First-principles data

HSE gives Ru on Si's site in Si2ON2 [Cmc21] an emission FWHM at room temperature for hole capture in charge state -1 of 0.75 eV. HSE predicts that a substitutional P impurity at the S site (P_S) in wurtzite cadmium sulfide (remark: a charge may not be stable; not checked against measurements) has an emission FWHM at room temperature for electron capture in charge state 0 of 0.36 eV. HSE gives a substitutional Ca impurity at the Nb site (Ca_Nb) in ζ-niobium pentoxide (remark: a charge may not be stable) an emission FWHM at room temperature for electron capture in charge state -2 of 0.86 eV. HSE gives an interstitial Ni atom (Ni_i) in m-zirconia (remark: a lower state may be missing; this method missed its lab check on levels) an emission FWHM at room temperature for hole capture in charge state +1 of 0.75 eV. DD-RSH-CAM gives a substitutional B impurity at the Y site (B_Y) in cubic yttrium oxide [Ia-3, No. 206] (Wyckoff 8a site, 6-fold coordinated by O, mean neighbour distance 2.28 Å) an emission FWHM at room temperature for electron capture in charge state +1 of 0.73 eV. HSE gives Ti on Ce's site in ceria (CeO2) [Fm-3m] (remark: this method missed its lab check on levels) an emission FWHM at room temperature for electron capture in charge state +3 of 0.76 eV. HSE gives Ta on Hf's site in HfO2 [Pca21] (remark: this method missed its lab check on levels) an emission FWHM at room temperature for hole capture in charge state 0 of 0.66 eV. HSE predicts that a substitutional Mn impurity at the Al site (Mn_Al) in alpha-alumina (remark: this method missed its lab check on levels) has an emission FWHM at room temperature for electron capture in charge state 0 of 0.93 eV. HSE gives an interstitial Pd atom (Pd_i) in 4H-silicon carbide [P6_3mc, No. 186] (remark: a lower state may be missing; this method missed its lab check on levels) an emission FWHM at room temperature for electron capture in charge state +1 of 0.45 eV. DD-RSH-CAM predicts that a substitutional Y impurity at the Ba site (Y_Ba) in tetragonal barium titanate (remark: the perfect host is probably unstable at 0 K; this method missed its lab check on levels) has an emission FWHM at room temperature for hole capture in charge state 0 of 0.75 eV. DD-RSH-CAM gives interstitial Fe in α-Ga2O3 [R-3c] (remark: a lower state may be missing; this method missed its lab check on levels) an emission FWHM at room temperature for hole capture in charge state +2 of 0.76 eV. DD-RSH-CAM gives an interstitial P atom (P_i) in cubic gallium antimonide (remark: an unsure finite-size correction; not converged with the cell's size; a lower state may be missing; a charge may not be stable; this method missed its lab check on levels) an emission FWHM at room temperature for electron capture in charge state 0 of 0.24 eV. DD-RSH-CAM predicts that Cr on Ga's site in wurtzite GaN [P63mc] (remark: this method missed its lab check on levels) has an emission FWHM at room temperature for hole capture in charge state 0 of 0.60 eV. DD-RSH-CAM predicts that a substitutional Y impurity at the Al site (Y_Al) in B3 aluminum phosphide (remark: not converged with the cell's size; a charge may not be stable) has an emission FWHM at room temperature for electron capture in charge state +1 of 0.38 eV. HSE predicts that interstitial Ti in HfZrO4 [P-1] (an ordered alloy) (remark: a lower state may be missing; this method missed its lab check on levels) has an emission FWHM at room temperature for electron capture in charge state +4 of 0.76 eV. DD-RSH-CAM predicts that a substitutional Si impurity at the F site (Si_F) in α-aluminum fluoride (remark: a charge may not be stable) has an emission FWHM at room temperature for hole capture in charge state +2 of 1.27 eV. DD-RSH-CAM gives a substitutional Al impurity at the Ga site (Al_Ga) in rhombohedral indium gallium zinc oxide [R3m, No. 160] (remark: not converged with the cell's size; a charge may not be stable; the carriers may be the host's own) an emission FWHM at room temperature for electron capture in charge state +1 of 0.73 eV. HSE predicts that a substitutional H impurity at the O site (H_O) in rutile titanium dioxide [P4_2/mnm, No. 136] (remark: this method missed its lab check on levels) has an emission FWHM at room temperature for hole capture in charge state 0 of 0.69 eV. HSE predicts that interstitial Al in C [Fd-3m] (remark: a lower state may be missing; not converged with the cell's size; this method missed its lab check on levels) has an emission FWHM at room temperature for electron capture in charge state 0 of 0.44 eV. HSE gives Er on Ge's site in zinc-blende GeSi [F-43m] (remark: not converged with the cell's size; a charge may not be stable; not checked against measurements) an emission FWHM at room temperature for electron capture in charge state 0 of 0.29 eV. DD-RSH-CAM predicts that a substitutional P impurity at the B site (P_B) in c-boron nitride (remark: a charge may not be stable) has an emission FWHM at room temperature for hole capture in charge state +1 of 0.94 eV. HSE predicts that an interstitial Ni atom (Ni_i) in zincblende boron arsenide (remark: a lower state may be missing; this method missed its lab check on levels) has an emission FWHM at room temperature for electron capture in charge state +1 of 0.19 eV. HSE predicts that a substitutional Zr impurity at the Li site (Zr_Li) in rhombohedral lithium niobate [R3c, No. 161] has an emission FWHM at room temperature for hole capture in charge state +2 of 0.55 eV. DD-RSH-CAM predicts that a substitutional Hf impurity at the Be site (Hf_Be) in bromellite (beryllium oxide) has an emission FWHM at room temperature for hole capture in charge state +1 of 0.86 eV.